Crystal & Symmetry & Functional & Absorption of a small sphere in water (400 to 700 nm) [μm²/μm³] & Absorption of a small sphere in water (700 to 1350 nm) [μm²/μm³] \\
\hline
TbBe$_{13}$ & No. 226 & DFT (r2SCAN) & 15 & 8.3 \\